Calculated properties

H atom adsorbed on bare TiC(100), coverage 0.82 per nm² by vdW-DF2 => shortest bond from adsorbate H to surface C 1.12 Å
atomic H adsorbed on a free sheet of graphene, coverage 0.77 per nm² by r2SCAN+rVV10 => shortest bond from adsorbate H to surface C 1.12 Å